Simulation summary

Calculations on iridium on the hafnium site in monoclinic HfO2 (P2_1/c) (charge -2, spin 1/2, about C1 symmetry, nucleus: O with 2 Hf at 1.94 to 1.95 Å, 2.96 Å from the atom with the most spin) with DD-PBE0 on HSE06 geometries (remark: this charge is never the stable one) yield a ¹⁷O isotropic hyperfine coupling constant of -3.23 MHz, an A_dip(¹⁷O) (A∥ = A_iso + 2A_dip) of -1.55 MHz, a ¹⁷O NQCC of 1.19 MHz and a site spin magnetisation (Voronoi-cell integration) of 0.010 electrons.
With PBEsol on HSE06 geometries, we obtain for germanium on the aluminum site paired with chlorine on the oxygen site in α-Al2O3 (charge -1, spin 1/2, about C1 symmetry, nucleus: O with 3 Al at 1.78 to 1.88 Å, 2.84 Å from the atom with the most spin) a ¹⁷O isotropic hyperfine coupling constant of -19.1 MHz, an A_dip(¹⁷O) (A∥ = A_iso + 2A_dip) of -3.83 MHz, a ¹⁷O NQCC of 3.21 MHz and a site spin magnetisation (Voronoi-cell integration) of 0.039 electrons.
With DD-PBE0 on HSE06 geometries, we obtain for tantalum on the zirconium site paired with lanthanum on the zirconium site in m-ZrO2 (charge +1, spin 1/2, about C1 symmetry, nucleus: O with 3 Zr at 2.06 to 2.16 Å, 2.79 Å from the atom with the most spin) (remark: a lower, rearranged state exists) a ¹⁷O isotropic hyperfine coupling constant of -3.58 MHz, an A_dip(¹⁷O) (A∥ = A_iso + 2A_dip) of -3.95 MHz and a site spin magnetisation (Voronoi-cell integration) of 0.022 electrons.